Computed values

## reconstructed amorphous SiO2 with OH, plus 5.5 HF per nm², recoil ejection of SiF3 from the surface, single trajectory, recoil energy 23.74 eV, whole SiF3 group kicked along the outward surface normal, 2 Si–O bonds to the surface, group's Si atom 1.77 Å below the topmost atom, 1.45 nm² cell, 0 K
r2SCAN molecular dynamics results
remark: a learned potential made the glass
attractive force drawing SiF3 back to the surface after 7.34 fs: 6.97 eV/Å
attractive force drawing SiF3 back to the surface after 14.55 fs: 7.40 eV/Å
attractive force drawing SiF3 back to the surface after 22.77 fs: 6.48 eV/Å
attractive force drawing SiF3 back to the surface after 32.82 fs: 5.85 eV/Å
attractive force drawing SiF3 back to the surface after 42.44 fs: 5.30 eV/Å
attractive force drawing SiF3 back to the surface after 55.77 fs: 4.20 eV/Å